| Compound | System | Functional | Remark | Optical effective mass of electrons m*_opt [m0] | ωp (unscreened) [eV] |
|---|---|---|---|---|---|
| InSb (F-43m) with Sn on 6.25% of the In sites (9.0×10²⁰ cm⁻³) | periodic array of neutral dopants, at the undoped r2SCAN+rVV10 lattice, no spin-orbit coupling | HSE06 on r2SCAN geometries | this method missed its lab check; the mass is rough, as the band is strongly mixed; the sampled k-points may miss some valleys | 0.200 | 2.49 |
| P3̅m1 HfS2 with Br at 1.7×10²¹ cm⁻³ on 5.56% of S sites | bulk layered structure, periodically repeated neutral impurities, r2SCAN+rVV10 lattice of the pure host, spin-orbit coupling not included | HSE06 on r2SCAN+rVV10 geometries | this method missed its lab check | 0.706 | 1.80 |
| C-doped BP (F-43m, 6.25% of B sites substituted, 2.7×10²¹ cm⁻³) | without spin-orbit coupling, periodic arrangement of neutral dopant atoms, undoped bulk r2SCAN cell dimensions | r²SCAN | the same calculation in HSE06 missed its lab check | 0.456 | 2.84 |